At the LAK level, Li3Au (Fm-3m) (r2SCAN structure) (remark: the lattice has imaginary phonons at 295 K in one or more functionals) shows an average Fermi velocity of 9.53 ×10⁵ m/s.
At the r²SCAN + SOC level, WC-type NbN (r2SCAN-optimized geometry) shows an average Fermi velocity of 2.97 ×10⁵ m/s.
According to r²SCAN + SOC, orthorhombic RuTaTe4 (Pmn21) (crystal structure from r²SCAN, cell edges a, b, c in order of increasing length) (remark: without dispersion, so weakly bound layers or chains may lie too far apart) has an average Fermi velocity of 2.76 ×10⁵ m/s.
According to HSE06, rock-salt HfC (Fm-3m) (r2SCAN-optimized geometry) has an average Fermi velocity of 8.95 ×10⁵ m/s.
At the HSE06 level, orthorhombic RuLuGe (Pnma) (crystal structure from r2SCAN, cell edges b, a, c in order of increasing length) shows an average Fermi velocity of 3.81 ×10⁵ m/s.
At the r2SCAN level, L21 SnNi2Sc (r2SCAN-optimized geometry) shows an average Fermi velocity of 4.19 ×10⁵ m/s.
According to LAK, tetragonal PdZr2H2 (I4/mmm) (r2SCAN-optimized geometry) has an average Fermi velocity of 4.53 ×10⁵ m/s.
According to PBEsol, antiperovskite InLa3C (r2SCAN-optimized geometry) has an average Fermi velocity of 3.46 ×10⁵ m/s.
At the r²SCAN + SOC level, Ni2GeP (Pbcm) (r2SCAN structure, axes c < b < a) shows an average Fermi velocity of 6.19 ×10⁵ m/s.
According to r2SCAN, hexagonal Al3Zr3C5 (P63/mmc) (r2SCAN-optimized geometry) has an average Fermi velocity of 8.12 ×10⁵ m/s.
According to HSE06, ThSi2-type YSi2 (r2SCAN-optimized geometry) has an average Fermi velocity of 8.58 ×10⁵ m/s.
According to LAK, Mn5Si3-type Y5Si3 (r2SCAN-optimized geometry) has an average Fermi velocity of 2.45 ×10⁵ m/s.
According to r2SCAN, tetragonal Co2HfSi2 (I4/mmm) (r2SCAN-optimized geometry) has an average Fermi velocity of 5.32 ×10⁵ m/s.
At the HSE06 level, tetragonal BeAu2 (I4/mmm) (r2SCAN-optimized geometry) shows an average Fermi velocity of 14.7 ×10⁵ m/s.
According to HSE06, tetragonal Ni2YSi2 (I4/mmm) (r2SCAN-optimized geometry) has an average Fermi velocity of 7.13 ×10⁵ m/s.
At the r2SCAN level, hexagonal Be5Zr (P6/mmm) (r2SCAN-optimized geometry) shows an average Fermi velocity of 5.11 ×10⁵ m/s.
According to PBEsol, LuPd2Sn (Fm-3m) (r2SCAN structure) has an average Fermi velocity of 6.39 ×10⁵ m/s.
At the PBEsol level, auricupride (AuCu3) (r2SCAN-optimized geometry) shows an average Fermi velocity of 10.1 ×10⁵ m/s.
According to r²SCAN + SOC, tetragonal Zn12Y (I4/mmm) (r2SCAN-optimized geometry) has an average Fermi velocity of 11.1 ×10⁵ m/s.
According to HSE06, FeSi-type RhGe (r2SCAN-optimized geometry) has an average Fermi velocity of 4.35 ×10⁵ m/s.
At the PBEsol level, cubic Rh3HfB (Pm-3m) (r2SCAN-optimized geometry) (remark: its Fermi surface is small, so slight doping could change this greatly; it has a gap, or nearly one, in some functional, so may be no metal) shows an average Fermi velocity of 3.83 ×10⁵ m/s.
According to PBEsol, tetragonal GaPt3 (P4/mbm) (r2SCAN-optimized geometry) has an average Fermi velocity of 3.68 ×10⁵ m/s.
At the PBEsol level, monoclinic InPt2Ca2 (C2/c) (r2SCAN-relaxed structure, b < c < a) shows an average Fermi velocity of 4.95 ×10⁵ m/s.
At the HSE06 level, hexagonal PdLaP (P63/mmc) (r2SCAN-optimized geometry) shows an average Fermi velocity of 5.11 ×10⁵ m/s.
At the r²SCAN + SOC level, B20 AlPt (P213) (r2SCAN-optimized geometry) shows an average Fermi velocity of 5.44 ×10⁵ m/s.
At the r²SCAN + SOC level, hexagonal GaRhZr (P-62m) (r2SCAN-optimized geometry) shows an average Fermi velocity of 3.91 ×10⁵ m/s.
According to HSE06, tetragonal Pt11Zr9 (I4/m) (r2SCAN-optimized geometry) has an average Fermi velocity of 3.46 ×10⁵ m/s.
According to LAK, tetragonal MgLu2Ge2 (P4/mbm) (r2SCAN-optimized geometry) has an average Fermi velocity of 5.95 ×10⁵ m/s.
At the r²SCAN + SOC level, Rh2Al9 (P21/c) (r2SCAN structure, axes a < b < c) shows an average Fermi velocity of 6.28 ×10⁵ m/s.
At the PBEsol level, NbRuB (Pmma) (r2SCAN structure, axes b < c < a) shows an average Fermi velocity of 3.19 ×10⁵ m/s.
At the r²SCAN + SOC level, tetragonal CdTi2 (I4/mmm) (r2SCAN-optimized geometry) shows an average Fermi velocity of 4.22 ×10⁵ m/s.
According to LAK, filled skutterudite Ru4LaP12 (r2SCAN-optimized geometry) has an average Fermi velocity of 2.55 ×10⁵ m/s.